Simulation summary

Q: What does LDA give for a (110)-oriented AlFe2Si surface (Fm-3m) (film thickness 5.9 Å) (remark: doubtful: it includes the strain energy of another functional's geometry)?
A: The surface energy is 2.68 J/m2.

Q: What does revPBE give for a (110)-oriented TiCo2Al2 surface (I4mm) (film thickness 6.0 Å) (remark: doubtful: it includes the strain energy of another functional's geometry)?
A: The surface energy is 1.92 J/m2.

Q: What does PET-MAD-S 1.6 (machine-learned potential) give for a (100)-oriented ordered Ni2Ge0.5Si0.5 surface (Pmn21) (film thickness 7.5 Å)?
A: The surface energy is 1.88 J/m2.

Task: estimate the PBEsol result for a (11-20)-oriented mercury surface (P6/mmm) (film thickness 5.6 Å) (remark: doubtful: it includes the strain energy of another functional's geometry).
Answer: surface energy 0.39 J/m2

Q: What does r2SCAN give for a (100)-oriented ordered InAs0.6Sb0.4 surface (I-4m2) (film thickness 8.9 Å)?
A: The surface energy is 0.49 J/m2.

Task: estimate the LDA result for a (10-10)-oriented WAl5 surface (P6322) (film thickness 12.8 Å) (remark: doubtful: it includes the strain energy of another functional's geometry).
Answer: surface energy 2.25 J/m2

Q: What does rev-vdW-DF2 give for the (10-10) surface of CSi2 (P-3m1) (11.1 Å film) (remark: doubtful: it includes the strain energy of another functional's geometry)?
A: The surface energy is 1.28 J/m2.

Task: estimate the PET-OMAD-S (machine-learned potential) result for the (010) surface of HfTiSi4 (Amm2) (7.2 Å film).
Answer: surface energy 2.03 J/m2